Simulation summary

HSE06 gives substitutional hafnium on the yttrium site paired with an interstitial hydrogen atom (Hf(Y)–H(i)) in cubic Y2O3 an ε(+2/0) − E_v of 3.17 eV, an E_c − ε(+2/0) of 2.49 eV, an ε(0/-1) − E_v of 5.33 eV and an E_c − ε(0/-1) of 0.33 eV. r²SCAN gives a (110)-oriented ordered GaSb0.125As0.875 surface (space group No. 216) (Ga4As4 termination above Ga4SbAs3 and, on the other side, Ga4SbAs3 termination above Ga4As4) an averaged surface energy E_surf of 0.66 J m⁻² and an average tensile surface stress (τ_11 + τ_22)/2 of 0.6 N/m. r²SCAN with HSE06 band edges gives substitutional tantalum on the tungsten site (Ta(W)) in Ba3W2O9 (space group No. 167) (remark: further charges may be stable) an ε(0/-1) − E_v of 1.25 eV and an E_c − ε(0/-1) of 3.76 eV. r²SCAN with HSE06 band edges predicts that an oxygen vacancy (V(O)) in ordered Mg0.75Zn0.25O (space group No. 123) (site 1d at 0.5 0.5 0.5, in the growth that favours it most) has a formation energy for E_F in the middle of the band gap of 1.81 eV.